{"formula": "orthorhombic Se₂Si", "sg": "#72", "case": "Si-site B", "xc": "DD-RSH-CAM", "(0/-1) thermodynamic transition level above the valence band edge [eV]": 1.16, "(0/-1) thermodynamic transition level below the conduction band edge [eV]": 2.31}